an N dangling bond (backed by three Ga) with added F near the interface of SiO2 on the polar faces of Al0.25Ga0.75N (1.1 Å into the Al0.25Ga0.75N from interface 2, the N face, (000-1), of Al0.25Ga0.75N against SiO2) was studied in r²SCAN (remark: one site in one model; the site was built around H, so may be tight; a lower structure may be missing; the passivant doesn't stay bonded at the defect; the defect moves or rebonds away from this site; not checked against measurements), where its energy released on binding a free F atom, with the defect in charge state -1 both before and after equals 2.44 eV, its Eb vs. free F atom (EF = Ev + Eg/2 in Al0.25Ga0.75N, > 0 if bound) equals 2.40 eV and its BE w.r.t. free F atom (positive = bound, EF at Al0.25Ga0.75N CB edge) equals 3.37 eV.

(V_N + F) near the interface of polar-oriented GaN with overlying Si3N4 (depth 1.2 Å in a-Si3N4 from interface 1 with the Ga face (0001) of GaN) was studied in HSE06 (remark: one site in one model; not checked against measurements), where its energy released on binding a free F atom, with the defect in charge state +2 both before and after equals 6.55 eV, its energy released on binding a free F atom, with the defect in charge state +1 both before and after equals 4.50 eV, its energy released on binding a free F atom, with the defect in charge state 0 both before and after equals 5.20 eV, its binding energy (BE) relative to gas-phase atomic F (EF − E_VBM = 0 in GaN, positive means bound) equals 5.39 eV, its Eb vs. free F atom (EF = Ev + Eg/2 in GaN, > 0 if bound) equals 5.50 eV and its BE w.r.t. free F atom (positive = bound, EF at GaN CB edge) equals 4.89 eV.

an O vacancy with added F near the interface of monoclinic HfO2(001) on amorphous SiO2 (within monoclinic HfO2, 1.5 Å away from interface no. 1) was studied in HSE06 (remark: one site in one model; a lower state of another sort isn't counted; not checked against measurements), where its binding energy (positive if bound) relative to a free F atom (Fermi level at the VBM of monoclinic HfO2) equals 3.88 eV and its binding energy (positive if bound) relative to a free F atom (Fermi level at mid-gap of monoclinic HfO2) equals 6.72 eV.

an N vacancy with added F near the interface of Al2O3 on GaN(0001) (0.9 Å into the GaN from interface 2, the N face, (000-1), of GaN against Al2O3) was studied in HISS (remark: one site in one model; not checked against measurements), where its energy released on binding a free F atom, with the defect in charge state +2 both before and after equals 6.51 eV, its energy released on binding a free F atom, with the defect in charge state +1 both before and after equals 3.89 eV, its energy released on binding a free F atom, with the defect in charge state 0 both before and after equals 5.13 eV, its Eb vs. free F atom (EF = Ev + Eg/2 in GaN, > 0 if bound) equals 5.62 eV and its BE w.r.t. free F atom (positive = bound, EF at GaN CB edge) equals 5.13 eV.